Calculated properties

crystal, case, functional, remark, result
amorphous In-Zn-O with In:Zn = 5:1, "O atom (bonded to 4 In; 2.99 Å from the defect) at interstitial H (charge -1; as H on metal; nearest metals In at 1.9 Å, In at 2.0 Å, In at 2.9 Å, Zn at 3.1 Å and Zn at 3.4 Å)", r²SCAN, such values missed their lab check; a learned potential made the glass; usually not the lowest form at this charge, oxygen-17 quadrupolar coupling C_Q -2.20 MHz; quadrupole asymmetry parameter η 0.64
amorphous In-Ga-Zn oxide (In:Ga:Zn = 2:1:1), "O atom (bonded to 2 In, 1 Ga and 1 Zn at 1.95 to 2.30 Å) (the higher in coupling of 2 such), defect-free, quenched sample 8", LAK on r²SCAN geometries, such values missed their lab check; a learned potential made the glass, oxygen-17 quadrupolar coupling C_Q -1.56 MHz
amorphous In-Ga-Zn oxide (In:Ga:Zn = 2:1:3), "O atom (bonded to 1 In, 1 Ga and 1 Zn; to 1 In, 1 Ga and 2 Zn without the defect; 2.55 Å from the defect) at an O vacancy (charge 0; the missing O was bonded to 2 In, 1 Ga and 1 Zn; nearest metals In at 2.3 Å, In at 2.4 Å, Zn at 2.5 Å, Ga at 3.0 Å and Zn at 3.2 Å)", HSE06 on r²SCAN geometries, such values missed their lab check; a learned potential made the glass, oxygen-17 quadrupolar coupling C_Q 6.19 MHz
amorphous In₂O₃, "O atom (bonded to 3 In; 3.17 Å from the defect) at interstitial H (charge +1; as a hydroxyl; nearest metals In at 2.6 Å, In at 2.7 Å, In at 3.1 Å, In at 3.3 Å and In at 3.4 Å)", HSE06 on r²SCAN geometries, "such values missed their lab check; a learned potential made the glass; includes a lasting rearrangement of the glass; the sign means little, as η is near 1", oxygen-17 quadrupolar coupling C_Q 4.13 MHz
"amorphous multicomponent oxide with In, Ga and Zn cations in a mole ratio of 1:4:1", "O atom (bonded to 1 In, 1 Ga and 1 Zn at 1.86 to 2.11 Å), defect-free, quenched sample 8", LAK on r²SCAN geometries, such values missed their lab check; a learned potential made the glass, oxygen-17 quadrupolar coupling C_Q 3.92 MHz
"amorphous multicomponent oxide with In, Ga and Zn cations in a mole ratio of 3:1:2", "O atom (bonded to 3 In and 1 Zn; 2.60 Å from the defect) at interstitial H (charge -1; as a hydroxyl; nearest metals Zn at 2.6 Å, In at 2.8 Å, Ga at 2.8 Å, In at 2.8 Å and Zn at 2.9 Å)", HSE06 on r²SCAN geometries, "such values missed their lab check; a learned potential made the glass; it may ionize in a larger cell; metals trap two of the electrons, and in HSE06 such forms are almost never as stable as charge +1", oxygen-17 quadrupolar coupling C_Q -2.01 MHz
"amorphous multicomponent oxide with In, Ga and Zn cations in a mole ratio of 3:2:1", "O atom (bonded to 3 In, 1 Ga and 1 Zn; 2.83 Å from the defect) at an O vacancy (charge +2; the missing O was bonded to 1 In, 1 Ga and 1 Zn; nearest metals In at 2.2 Å, Ga at 2.5 Å, Zn at 2.7 Å, Zn at 2.7 Å and In at 3.5 Å)", r²SCAN, such values missed their lab check; a learned potential made the glass, oxygen-17 quadrupolar coupling C_Q -4.11 MHz; quadrupole asymmetry parameter η 0.51
amorphous Ga-Zn oxide (Ga:Zn = 1:2), "O atom (bonded to 2 Ga and 1 Zn at 1.85 to 1.99 Å), defect-free, quenched sample 7", r²SCAN with semicore states, such values missed their lab check; a learned potential made the glass, oxygen-17 quadrupolar coupling C_Q 5.70 MHz
amorphous Ga-Zn-O with Ga:Zn = 2:1, "O atom (bonded to 3 Ga; 3.29 Å from the defect) at an O vacancy (charge 0; the missing O was bonded to 2 Ga and 1 Zn; nearest metals Ga at 1.4 Å, Zn at 1.7 Å, Ga at 1.8 Å, Zn at 3.3 Å and Ga at 3.5 Å)", LAK on r²SCAN geometries, such values missed their lab check; a learned potential made the glass, oxygen-17 quadrupolar coupling C_Q 4.74 MHz
"amorphous multicomponent oxide with In, Ga and Zn cations in a mole ratio of 1:2:1", "O atom (bonded to 1 In, 1 Ga and 1 Zn; 3.23 Å from the defect) at interstitial H (charge +1; as a hydroxyl; nearest metals Ga at 2.4 Å, Ga at 2.8 Å, Ga at 2.8 Å, Zn at 2.8 Å and Ga at 2.9 Å)", LAK on r²SCAN geometries, such values missed their lab check; a learned potential made the glass; includes a lasting rearrangement of the glass, oxygen-17 quadrupolar coupling C_Q 4.93 MHz
amorphous In-Ga oxide (In:Ga = 2:1), "O atom (bonded to 3 In and 1 Ga; 3.65 Å from the defect) at interstitial H (charge +1; as a hydroxyl; nearest metals In at 2.3 Å, Ga at 2.4 Å, Ga at 2.7 Å, In at 3.0 Å and In at 3.2 Å)", r²SCAN, such values missed their lab check; a learned potential made the glass, oxygen-17 quadrupolar coupling C_Q 3.11 MHz; quadrupole asymmetry parameter η 0.72
amorphous In-Ga-O with In:Ga = 3:1, "O atom (bonded to 2 In and 1 Ga; 2.87 Å from the defect) at interstitial H (charge -1; as H on metal; nearest metals In at 1.8 Å, In at 1.9 Å, Ga at 2.8 Å, In at 3.1 Å and In at 3.4 Å)", HSE06 on r²SCAN geometries, such values missed their lab check; a learned potential made the glass; usually not the lowest form at this charge, oxygen-17 quadrupolar coupling C_Q 6.15 MHz